Calculated properties

WTiCSi (R3m); PBEsol; density of electronic states g(E) within roughly 0.2 eV on either side of the Fermi level: 0.714 states/eV per atom; mean carrier speed at the Fermi energy: 3.792 10⁵ m/s
BaPbHfZrO₆ (Pmmm); PBE0; theoretical lowest direct bandgap: 5.553 eV